First-principles data

monoclinic HfSnO₄ in P2₁/c, No. 14 | WC | calculated energy gap 2.43 eV
trigonal AlB₂P₂Sb in P3m1, No. 156 | PBEsol+D3 | calculated energy gap 0.20 eV